First-principles data

We ran r2SCAN+rVV10 on cluster of 5 Fe atoms on Ta(110) (most stable of the structures adsorbed flat) and found that its minimum intra-cluster Fe-Fe bond length is 2.49 Å, its distance to the nearest surface Ta atom is 2.42 Å, its net Bader charge of the cluster is -1.40 e, its m$_s$ of the cluster (Hirshfeld, net) is 14.1 μ_B and its cluster adhesion energy referenced to the unrelaxed gas-phase cluster in its supported shape (positive means bound) is 15.14 eV.
We ran hybrid DFT (HSE06) on manganese at an interstitial site (Mn$_{\mathrm{i}}$) in alpha-Ge (at the measured lattice, charge +1, spin 2, about C3v symmetry, nucleus: Mn with 10 Ge at 2.46 to 2.89 Å, part of the defect and with the most spin) and found that its spin density integrated over the atom's Voronoi cell is 3.957 electrons, its PAW-sphere s spin population of the atom is 0.026 electrons, its atomic p spin population ρ$_p$ (PAW sphere) is 0.024 electrons and its d-orbital spin population in the atom's PAW sphere is 3.770 electrons.
We ran hybrid DFT (HSE06) on a titanium–scandium defect pair (Ti$_{\mathrm{Hf}}$–Sc$_{\mathrm{Hf}}$) in ordered Hf$_{0.5}$Zr$_{0.5}$O$_2$ in Pc, monoclinic (polar orthorhombic phase, Hf and Zr in alternate (001) planes, charge 0, spin 1/2, about C1 symmetry, nucleus: Ti with 7 O at 1.86 to 2.34 Å, part of the defect, 2.16 Å from the atom with the most spin) (remark: transition-metal guests' couplings missed their lab check; a lower, rearranged state exists; the orbital term is left out, and may be large) and found that its axial component of the ⁴⁷Ti hyperfine tensor, (A∥ − a$_{iso}$)/2 is -0.24 MHz.
When the reaction O-H* + O-Y(OH)2* → (O)2Y(OH)* + H2O (condensation; following O-H* + YCp3 → O-Y(C5H5)2* + CpH and then O-Y(C5H5)2* + H2O → O-Y(C5H5)(OH)* + CpH and then O-Y(C5H5)(OH)* + H2O → O-Y(OH)2* + CpH; the grafted Y is bonded to two O and one OH of the surface) on amorphous SiO2 with 4.1 OH per nm² (1.45 nm² cell) is calculated with r2SCAN+rVV10 (remark: a surface group had already gained or lost an atom, unlike in the equation; one patch of a glass that a learned potential made; the starting fragment isn't quite the equation's), the saddle-point distance R(H···O) of the bond formed in the reaction is 1.35 Å, the saddle-point distance R(Y···O) of the bond formed in the reaction is 2.46 Å, the TS bond length of the scissile O-H bond is 1.11 Å, the TS bond length of the scissile Y-O bond is 2.25 Å and the imaginary wavenumber of the transition state (lower limit) is 359 cm⁻¹.
We ran DD-RSH-CAM on a selenium-on-oxygen substitution (Se$_{\mathrm{O}}$) in hafnon (HfSiO$_4$) and found that its d$_{min}$(Se–O), q = +6 is 1.63 Å, its off-center distance of the Se dopant, charge state +6 is 1.27 Å, its d$_{min}$(Se–O), q = +4 is 1.71 Å, its off-center distance of the Se dopant, charge state +4 is 1.15 Å, its d$_{min}$(Se–O), q = +2 is 1.82 Å and its off-center distance of the Se dopant, charge state +2 is 0.80 Å.
We ran HSE06-D3(BJ) on the band of the C-H stretch of CH3 bonded to N (the highest in wavenumber of 6 such; one mode per cell) at the reacting site after the step Hf(NMe2)4 → Hf(NMe2)3* + NMe2* on bare (10-10) facet of AlN (in-plane cell area of 0.9 nm²) (remark: the product may have lower forms) and found that its mean bond length ⟨r⟩ of the stretching bonds is 1.081 Å.
When a copper-on-silicon substitution (Cu$_{\mathrm{Si}}$) in 3C-SiC (charge state -1, 2 unpaired electrons, free-carrier scattering neglected, defect concentration 1 × 10²⁰ cm⁻³) is calculated with HSE06 (partly with r2SCAN force constants) + T-matrix and Boltzmann transport (remark: the same calculation in r2SCAN missed its lab check on dopants that give free carriers; the defect's scattering is probably a little low; leaves out scattering by the defect's spin or reorientation; rough, as its electronic state depends on the k-points), the mode-averaged phonon-defect scattering rate at 2 THz with only the interatomic force constants (IFCs) perturbed is 7.3 ns⁻¹, the mode-averaged phonon-defect scattering rate at 3 THz with only the interatomic force constants (IFCs) perturbed is 86 ns⁻¹, the mode-averaged phonon-defect scattering rate at 4 THz with only the interatomic force constants (IFCs) perturbed is 570 ns⁻¹, the mode-averaged phonon-defect scattering rate at 6 THz with only the interatomic force constants (IFCs) perturbed is 180 ns⁻¹, the mode-averaged phonon-defect scattering rate at 8 THz with only the interatomic force constants (IFCs) perturbed is 170 ns⁻¹ and the mode-averaged phonon-defect scattering rate at 12 THz with only the interatomic force constants (IFCs) perturbed is 110 ns⁻¹.
We ran BEEF-vdW on rev-vdW-DF2 geometries on an ordered monolayer of the silanetriol C10H7F17O3Si (O-H* + R-Si(OH)3 → O-Si(OH)2R* + H2O, R = 1H,1H,2H,2H-perfluorodecyl) on Si(111), with one OH on each top Si atom (3.13 molecules per nm², 2 per cell) (remark: this kind of calculation missed its lab check; such changes were mostly too negative; the silanes aren't cross-linked) and found that its ΔWF upon coating (vacuum-level offset, band bending not included) is 0.91 eV.
When a titanium–scandium defect pair (Ti$_{\mathrm{Mg}}$–Sc$_{\mathrm{Mg}}$) in MgO in Fm-3m, cubic (charge +1, spin 1, about C2v symmetry, nucleus: O with 4 Mg at 2.07 to 2.16 Å, 1 Sc at 2.11 Å and 1 Ti at 2.15 Å, 2.15 Å from the atom with the most spin, mean of 2 alike) is calculated with DD-PBE0 on HSE06 geometries, the isotropic hyperfine interaction with the oxygen-17 nucleus is 2.10 MHz, the axial component of the ¹⁷O hyperfine tensor, (A∥ − A$_{iso}$)/2 is 1.66 MHz, the ¹⁷O quadrupolar coupling constant C$_Q$ is 0.70 MHz and the spin density integrated over the atom's Voronoi cell is 0.052 electrons.
When the bond-breaking step MoBr$_4$* → MoBr$_3$* + bromine adatom on molybdenum (110) with a preadsorbed CO density of 10.7 nm⁻² (in-plane cell area 1.12 nm²) is calculated with optB88-vdW//rev-vdW-DF2 (remark: the same calculation in rev-vdW-DF2 missed its lab check on clean surfaces' barriers; the clean surface's value is doubtful; it binds differently on the clean surface), the E$_{TS}$(covered) − E$_{TS}$(clean), both relative to the gas phase is 4.81 eV.
We ran r2SCAN molecular dynamics on one impact of a neutral 50 eV Ar atom on structurally rearranged model of a-Si$_3$N$_4$ with F and NH species (incident at 55° from the normal, on a line that passes 0.90 Å from H 0.7 Å above the top and 0.89 Å from N at the top, slab at 0 K) (remark: one trajectory, not a mean; a learned potential made the glass) and found that its E$_{kin}$ of the remaining atoms at the final time step (310 fs) is 7.64 eV, its ΔE$_{pot}$ at end of run (310 fs) is 14.87 eV and its energy dissipated by the damping representing the surrounding solid by the end of the 310 fs run is 17.99 eV.
When Hf(NMe2)4 adsorbed on GaN(0001), with H on three in four of the top Ga atoms (coverage 0.95 per nm², intact) is calculated with rev-vdW-DF2//r2SCAN+rVV10 (remark: not checked against measurements; the slab has an unscreened polarization field; a bond of the surface opens), the adsorption energy, defined as E(adsorbate/surface) − E(surface) − E(free adsorbate) is -2.21 eV.
We ran hybrid DFT (HSE06) on Na on C's site in C in Fd-3m (charge -2, spin 1/2, about C3v symmetry, nucleus: C with 3 C at 1.46 Å and 1 Na at 1.91 Å, 3.15 Å from the atom with the most spin, mean of 3 alike) and found that its ¹³C hyperfine tensor eigenvalue with the smallest absolute value is 1.07 MHz, its ¹³C hyperfine principal value A$_2$ (intermediate in magnitude) is 1.18 MHz, its A(¹³C) principal value (largest in magnitude) is 15.3 MHz and its core contribution to A$_{iso}$(¹³C) is -5.14 MHz.
We ran r2SCAN+rVV10 on the band of the umbrella of CH3 bonded to C (mixed with the antisymmetric deformation of CH3 bonded to C; one mode per cell) at the reacting site after the step Pt(MeCp)Me3 → Pt(MeCp)Me2* + Me* on bare Ir(111) (1.0 nm² cell) (remark: such values missed their lab check in r2SCAN+rVV10; other bonds also changed, which the equation doesn't show; the product may have lower forms) and found that its harmonic vibrational wavenumber ν̃ is 1360 cm⁻¹ and its harmonic vibrational frequency upon H-to-D isotopic substitution is 1011 cm⁻¹.
When an O atom (bonded to 4 Zn; 3.53 Å from the defect) at an O vacancy holding two H (charge 0; as two H on metals; the missing O was bonded to 1 Ga and 3 Zn; nearest metals Ga at 1.7 Å, Zn at 2.2 Å, Zn at 2.4 Å, Zn at 2.5 Å and Zn at 3.3 Å) in amorphous Ga-Zn-O with Ga:Zn = 1:2 is calculated with LAK on r2SCAN geometries (remark: such values missed their lab check; a learned potential made the glass; includes a lasting rearrangement of the glass), the C_Q(¹⁷O) is 2.91 MHz.
We ran HSE06//r2SCAN+rVV10 on the reaction O(surface) + 2 HF(g) → 2 F(surface) + H2O(g) on tetragonal SrTiO$_3$(001) with a TiO$_2$ top layer, originally bare, after O-to-F substitution of 5.0 O per nm² at 2 F per replaced O (surface area of 1.21 nm² per cell) (remark: not checked against measurements; a rebuilt layer, which a real surface needn't reach; the slab may be too thin) and found that its mean differential reaction energy over the range from zero to this coverage is -2.29 eV and its mean reaction energy between 2.5 nm⁻² and this coverage is -2.21 eV.